Task: estimate the HSE06 on r2SCAN geometries result for a Ga atom (bonded to 5 O; 3.47 Å from the defect) at interstitial H (charge +1; as a hydroxyl; nearest metals Ga at 2.5 Å, Zn at 2.7 Å, Zn at 2.7 Å, In at 2.8 Å and Zn at 2.8 Å) in amorphous InGaZnO4 (cooled at 3 K/ps) (remark: such values missed their lab check; a learned potential made the glass).
Answer: quadrupole coupling C_Q of ⁷¹Ga 4.7 MHz

Q: What does r2SCAN meta-GGA give for a Ga atom (bonded to 5 O; to 4 O without the defect; 3.97 Å from the defect) at an O vacancy (charge 0; the missing O was bonded to 3 Ga; nearest metals Ga at 1.4 Å, Ga at 1.5 Å, Ga at 2.3 Å, Ga at 3.2 Å and Ga at 3.6 Å) in Ga2O3 in the amorphous phase (remark: such values missed their lab check; a learned potential made the glass)?
A: The quadrupole coupling C_Q of ⁷¹Ga is -20.3 MHz and the field-gradient asymmetry η is 0.52.